Calculated properties

ωB97X-D3(BJ) run on gaseous In(acac)3⁻, doublet, anion of: tris(acetylacetonato)indium finished: Hirshfeld charge on the In atom = 0.75 e, least positive Hirshfeld charge on one acetylacetonato ligand = -0.97 e, most positive Hirshfeld charge on one acetylacetonato ligand = -0.39 e, Hirshfeld spin population on the In atom = 0.01, lowest Hirshfeld spin population on one acetylacetonato ligand = 0.00, highest Hirshfeld spin population on one acetylacetonato ligand = 0.98
ωB97X-D3(BJ) run on gaseous In(C5Me5)Me2⁻, doublet, rearranged, anion of: dimethyl(pentamethylcyclopentadienyl)indium finished: Hirshfeld charge on the In atom = 0.25 e, Hirshfeld spin population on the In atom = 0.64
ωB97X-D3(BJ) run on gaseous InMe2(SH), name: dimethyl(sulfanyl)indium finished: Hirshfeld charge on the In atom = 0.58 e, Hirshfeld charge on each methyl ligand = -0.17 e, Hirshfeld charge on the sulfanyl ligand = -0.24 e
ωB97X-D3(BJ) run on gaseous In(OiPr)⁻, doublet, anion of: isopropoxoindium finished: Hirshfeld charge on the In atom = -0.42 e, Hirshfeld charge on the isopropoxo ligand = -0.58 e, Hirshfeld spin population on the In atom = 0.91, Hirshfeld spin population on the isopropoxo ligand = 0.09
ωB97X-D3(BJ) run on gaseous InCl3(AsH3)⁻, doublet, in loosely held pieces, anion of: (arsine)trichloroindium finished: Hirshfeld charge on the In atom = 0.26 e, Hirshfeld charge on each Cl atom = -0.40 e, Hirshfeld spin population on the In atom = 0.66, Hirshfeld spin population on each Cl atom = 0.10
ωB97X-D3(BJ) run on gaseous InCl3(AsH3), name: (arsine)trichloroindium finished: Hirshfeld charge on the In atom = 0.49 e, Hirshfeld charge on each Cl atom = -0.28 e, Hirshfeld charge on the arsine ligand = 0.34 e
ωB97X-D3(BJ) run on gaseous InCp⁺, doublet, cation of: (cyclopentadienyl)indium finished: Hirshfeld charge on the In atom = 0.66 e, Hirshfeld charge on the cyclopentadienyl ligand = 0.34 e, Hirshfeld spin population on the In atom = 0.06, Hirshfeld spin population on the cyclopentadienyl ligand = 0.94
ωB97X-D3(BJ) run on gaseous InMe(nPr)⁺, singlet, cation of: methyl(propyl)indium finished: Hirshfeld charge on the In atom = 0.88 e, Hirshfeld charge on the methyl ligand = 0.01 e, Hirshfeld charge on the propyl ligand = 0.11 e